| Crystal | Space group | Case | Theory | Frequency at 50% cumulative lattice thermal conductivity [cm⁻¹] | Frequency at 90% cumulative lattice thermal conductivity [cm⁻¹] |
|---|---|---|---|---|---|
| ZnNbO3F | C2/m | at 300 K | DFT (r2SCAN) | 62 | 277 |
| TiBaGe2O7 | No. 5 | at 300 K | DFT (r2SCAN) | 74 | 286 |
| Zn4Y8Ba5O21 | No. 87 | at 600 K | DFT (r2SCAN) | 49 | 204 |
| ZnLa2O4 | No. 62 | at 300 K | DFT (r2SCAN) | 40 | 121 |